First-principles data

Q: What does r²SCAN give for an O atom (bonded to 1 In and 2 Ga; to 2 In and 2 Ga without the defect; 3.68 Å from the defect) at an O vacancy (charge 0; the missing O was bonded to 2 In and 1 Zn; nearest metals In at 1.6 Å, In at 1.9 Å, Zn at 3.4 Å, Zn at 3.4 Å and Zn at 3.5 Å) in amorphous InGaZnO4 with a low mass density of 5.53 g cm⁻³ (remark: not checked against measurements; a learned potential made the glass; with the core hole its sign may differ)?
A: The initial-state O 1s binding-energy shift (relative to its element's mean in the defect-free film) is 0.13 eV and the initial-state O 1s binding-energy shift (relative to the same atom without the defect) is -0.47 eV.